Computed values

compound & symmetry & system & theory & result \\
\hline
lithium ruthenium hydride (Li$_{4}$RuH$_{5}$) & I4/m & (110) surface & r²SCAN & surface energy 0.6 J/m² \\
Co$_{2}$GeSi & P2$_{1}$ & - & PBEsol+DMFT at 600 K with a fixed double counting, paramagnetic & paramagnet's gap by DMFT 0.0 eV; mass enhancement by DMFT 1.36; electronic heat capacity coefficient γ by DMFT, per formula unit 2.6 mJ/(mol K²); largest instantaneous local moment along one axis by DMFT 1.34 μB; paramagnet's largest lasting local moment along one axis by DMFT 0.10 μB \\